Calculated properties

- orthorhombic MnFe3Pt2Ni2 [Amm2]: LAK computed band gap 0.00 eV
- Ta2SiS2, sheet, 180°-twisted bilayer, S-on-S stacking: rev-vdW-DF2 computed band gap 0.00 eV
- MoSe2 (molybdenum diselenide), sheet: HSE06@PBE computed band gap 2.10 eV
- InAlAsP [Pmm2]: GW (G0W0@PBE) computed band gap 1.62 eV
- hexagonal TiAl (titanium aluminide) [P-6m2], (1,1) superlattice: DFT-PBE computed band gap 0.00 eV; vs expt.: TiAl (phase not stated): band gap = 0 eV (metallic, no gap)
- orthorhombic Cs2IBr [Pmma], (2,2) superlattice: PBE+D3(BJ) computed band gap 3.95 eV
- zinc blende SiGe: HSE03 computed band gap 1.01 eV; vs expt.: Si0.5Ge0.5 (alloy, amorphous): optical gap = 1.43 eV (film, hydrogenated a-Si,Ge:H, about 50 at.% Ge, magnetron sputtered, Tauc plot)
- orthorhombic PtNiSi2 [Pmc21]: rSCAN computed band gap 0.00 eV
- tetragonal Zn4S2TeSe [P-4m2], (3,3) superlattice: HSE06@PBE computed band gap 1.93 eV
- InGaSeTe, sheet, parallel-stacked bilayer with Se in the hollow position: HSE06@PBE computed band gap 1.63 eV
- WTe2, sheet, two layers, parallel, Te over W: DFT-HSE06 (remark: doubtful: the step to a band edge, which was taken from another method's bands, may not hold here) computed band gap 1.56 eV
- trigonal K2PtC2 [P-3m1]: DFT-r2SCAN computed band gap 1.04 eV